Computed values

Calculations on GeSiO4 (Cmmm) with GGA-PBE (remark: doubtful: it includes the strain energy of another functional's geometry) yield a ΔE relative to the P-421m configuration of 3.908 meV per atom.